Computed values

r2SCAN gives the (001) surface plane of tetragonal TiTaSn (I4/mmm, No. 139) (21.9 Å film) an E_vac − EF of 4.09 eV.
GW (G0W0@PBEsol) predicts that Al2SnI4Br2 (P1) has a computed energy gap of 3.54 eV.